formula	system	theory	remark	result
Ni(111) (clean surface)	ordered monolayer of the carboxylic acid C13H26O2 (R-COOH → RCOO* + ½ H2, R = dodecyl)	optB88-vdW on rev-vdW-DF2 geometries	not checked against measurements; a small difference, which magnifies errors	reaction energy per added molecule (on going from 3.85 to 4.81 per nm², negative if favourable) -2.5 eV; reaction energy per added molecule (on going from 4.81 to 5.50 per nm², negative if favourable) -2.0 eV
Cu(100) (clean surface)	ordered monolayer of the carboxylic acid C13H23F3O2 (R-COOH → RCOO* + ½ H2, R = 12,12,12-trifluorododecyl)	BEEF-vdW on rev-vdW-DF2 geometries	not checked against measurements; a small difference, which magnifies errors	reaction energy per added molecule (on going from 3.16 to 3.94 per nm², negative if favourable) -1.0 eV; reaction energy per added molecule (on going from 3.94 to 4.51 per nm², negative if favourable) -2.4 eV
bare WC(0001), ending in W	ordered monolayer of the amine C8H19N (R-NH2 → RNH2*, R = octyl)	r2SCAN+rVV10 on rev-vdW-DF2 geometries	not checked against measurements; a small difference, which magnifies errors	reaction energy per added molecule (on going from 3.90 to 4.55 per nm², negative if favourable) -1.5 eV; reaction energy per added molecule (on going from 4.55 to 5.47 per nm², negative if favourable) -1.0 eV
clean (101) facet of anatase-phase TiO2	ordered monolayer of the sulfonic acid C10H5F17O3S (R-SO3H → RSO3* + H*, R = 1H,1H,2H,2H-perfluorodecyl, H* on a surface anion)	optB88-vdW on rev-vdW-DF2 geometries	not checked against measurements; a small difference, which magnifies errors	reaction energy per added molecule (on going from 2.07 to 2.58 per nm², negative if favourable) -3.6 eV; reaction energy per added molecule (on going from 2.58 to 3.45 per nm², negative if favourable) -2.9 eV
Al(111) (clean surface)	ordered monolayer of the thiol C12H23F3S (R-SH → RS* + ½ H2, R = 12,12,12-trifluorododecyl)	rev-vdW-DF2	not checked against measurements; a thicker slab binds a little more weakly; a small difference, which magnifies errors	reaction energy per added molecule (on going from 3.63 to 4.15 per nm², negative if favourable) -1.6 eV; reaction energy per added molecule (on going from 4.15 to 4.84 per nm², negative if favourable) -1.4 eV
bare wurtzite ZnO(10-10)	ordered monolayer of the alcohol C10H5F17O (R-OH → RO* + H*, R = 1H,1H,2H,2H-perfluorodecyl, H* on a surface anion)	BEEF-vdW on rev-vdW-DF2 geometries	not checked against measurements; a small difference, which magnifies errors; at one density or more, protons moved, so the layer isn't quite the equation's product	reaction energy per added molecule (on going from 1.99 to 2.39 per nm², negative if favourable) -1.5 eV; reaction energy per added molecule (on going from 2.39 to 2.98 per nm², negative if favourable) -2.1 eV
Au(111) (clean surface)	ordered monolayer of the phosphonic acid C11H26NO3P (R-PO(OH)2 → RPO3H* + ½ H2, R = 11-aminoundecyl)	BEEF-vdW on rev-vdW-DF2 geometries	not checked against measurements; without the herringbone reconstruction; a small difference, which magnifies errors	reaction energy per added molecule (on going from 3.43 to 3.92 per nm², negative if favourable) -0.1 eV; reaction energy per added molecule (on going from 3.92 to 4.58 per nm², negative if favourable) -0.7 eV
bare (100) surface of TiN	ordered monolayer of the alkyne C12H5F17 (R-C≡CH → RCC* + ½ H2, R = 1H,1H,2H,2H-perfluorodecyl)	r2SCAN+rVV10 on rev-vdW-DF2 geometries	not checked against measurements; a small difference, which magnifies errors	reaction energy per added molecule (on going from 2.80 to 3.20 per nm², negative if favourable) -1.3 eV; reaction energy per added molecule (on going from 3.20 to 3.74 per nm², negative if favourable) -1.2 eV
Pt(111) (clean surface)	ordered monolayer of the phosphonic acid C12H27O3P (R-PO(OH)2 → RPO3* + H2, R = dodecyl)	rev-vdW-DF2	not checked against measurements; a small difference, which magnifies errors	reaction energy per added molecule (on going from 3.75 to 4.28 per nm², negative if favourable) -1.1 eV; reaction energy per added molecule (on going from 4.28 to 5.00 per nm², negative if favourable) -0.2 eV
bare (110) surface of NiAl	ordered monolayer of the thiol C7H8S (R-SH → RS* + ½ H2, R = benzyl)	BEEF-vdW on rev-vdW-DF2 geometries	not checked against measurements; a small difference, which magnifies errors	reaction energy per added molecule (on going from 3.46 to 4.33 per nm², negative if favourable) -1.0 eV
bare AlN(10-10)	ordered monolayer of the amine C18H39N (R-NH2 → RNH2*, R = octadecyl)	rev-vdW-DF2	not checked against measurements; a small difference, which magnifies errors; at one density or more, protons moved, so the layer isn't quite the equation's product	reaction energy per added molecule (on going from 2.59 to 3.24 per nm², negative if favourable) -3.7 eV; reaction energy per added molecule (on going from 3.24 to 4.32 per nm², negative if favourable) -3.7 eV
Rh(111) (clean surface)	ordered monolayer of C6H6O (R-OH → RO* + ½ H2, R = phenyl)	BEEF-vdW on rev-vdW-DF2 geometries	not checked against measurements; a small difference, which magnifies errors; at one density or more, a ring has leant over, and binds through its carbons	reaction energy per added molecule (on going from 3.22 to 4.02 per nm², negative if favourable) -1.1 eV; reaction energy per added molecule (on going from 4.02 to 4.60 per nm², negative if favourable) 3.1 eV
bare Ag(111)	ordered monolayer of the phosphonic acid C6H7O3P (R-PO(OH)2 → RPO3* + H2, R = phenyl)	r2SCAN+rVV10 on rev-vdW-DF2 geometries	not checked against measurements; a small difference, which magnifies errors	reaction energy per added molecule (on going from 3.47 to 3.97 per nm², negative if favourable) 0.9 eV; reaction energy per added molecule (on going from 3.97 to 4.63 per nm², negative if favourable) -0.1 eV
bare Ta(110)	ordered monolayer of the alcohol C8H18O (R-OH → RO* + ½ H2, R = octyl)	BEEF-vdW on rev-vdW-DF2 geometries	not checked against measurements; a small difference, which magnifies errors	reaction energy per added molecule (on going from 3.72 to 4.35 per nm², negative if favourable) -2.7 eV; reaction energy per added molecule (on going from 4.35 to 5.21 per nm², negative if favourable) -1.0 eV
bare (100) surface of MgO	ordered monolayer of the phosphonic acid C10H6F17O3P (R-PO(OH)2 → RPO3H* + H*, R = 1H,1H,2H,2H-perfluorodecyl, H* on a surface anion)	r2SCAN+rVV10 on rev-vdW-DF2 geometries	not checked against measurements; a small difference, which magnifies errors	reaction energy per added molecule (on going from 2.84 to 3.25 per nm², negative if favourable) -5.2 eV